GeO₄Te (space group No. 65) / PBEsol / lowest Γ-point phonon frequency excluding acoustic modes (imaginary reported as negative): 68.91 cm-1
AlBaGaTe₄ (space group No. 23) / MACE-MPA-0 (machine-learned potential) / lowest Γ-point phonon frequency excluding acoustic modes (imaginary reported as negative): 32.07 cm-1
CNRuTi (space group No. 160) / PET-MAD-S 1.6 (machine-learned potential) / lowest Γ-point phonon frequency excluding acoustic modes (imaginary reported as negative): 127.5 cm-1
Pb3HfTi2Se9 (space group Cmmm) / SevenNet-l3i5 (machine-learned potential) / lowest Γ-point phonon frequency excluding acoustic modes (imaginary reported as negative): -85.89 cm-1
Zn2SeTe (space group R3m), +0.5% biaxial strain in the (0001) plane / PET-OMat-S (machine-learned potential) / lowest Γ-point phonon frequency excluding acoustic modes (imaginary reported as negative): 43.34 cm-1
Ca2In2O5 (space group Ima2) / PBE / lowest Γ-point phonon frequency excluding acoustic modes (imaginary reported as negative): 35.20 cm-1
Al₂LiRh (space group No. 225), +2% biaxial strain in the (001) plane, other dimensions held / PBEsol / lowest Γ-point phonon frequency excluding acoustic modes (imaginary reported as negative): 191.7 cm-1
O₂Ti-II (space group No. 60), +3% biaxial strain in the (010) plane / PBE (remark: doubtful) / lowest Γ-point phonon frequency excluding acoustic modes (imaginary reported as negative): 63.85 cm-1